Computed values

cubic AuZn(111)/orthorhombic InS(010) interface by r2SCAN+rVV10 → shortest distance across 2.24 Å, interface dipole -1.78 eV
ZnS(110)/Sr interface by r2SCAN with HSE06 band edges (remark: this method failed a lab check: a barrier's change between two contacts on one III–V crystal; this method failed a lab check: a barrier's change between two nitrides or other such compounds on Si or Ge) → electron barrier 0.694 eV, hole barrier 2.66 eV
cubic Sc4C3(110)/cubic AlAs(110) interface by r2SCAN+rVV10 → work of separation 2.50 J/m², shortest distance across 1.93 Å, interface dipole -2.04 eV
cubic TaN(100)/monoclinic CuAl(001) interface, coincidence cell 3 by r2SCAN+rVV10 → work of separation 2.08 J/m², shortest distance across 2.09 Å, contact potential -1.38 eV
cubic Au(111)/orthorhombic SiSe2(110) interface, coincidence cell 4 by r2SCAN+rVV10 (remark: this method failed a lab check: work of separation) → work of separation 0.347 J/m²
trigonal La2O2S(0001)/InSe(0001) [P6_3/mmc] interface by r2SCAN+rVV10 → work of separation 0.409 J/m², shortest distance across 3.38 Å, interface dipole 0.0870 eV
Pb(111) coating on Al-terminated LiAlO2(101) by r2SCAN+rVV10 → spacing 1.86 Å
trigonal Er2O2Se(0001) on a hexagonal WSe2(0001) substrate, coincidence cell 2 by r2SCAN+rVV10 with HSE06 band edges (remark: 4f levels left out) → valence offset (film less substrate) 0.382 eV, conduction offset (film less substrate) 1.94 eV